1. NiSi (MnP-type), (111) twin boundary, Co on Ni site, substituting on the most open Ni site, one solute atom per 1.14 nm²: r²SCAN (remark: not checked against measurements) segregation energy from a substitutional site in bulk NiSi (negative if bound) 0.25 eV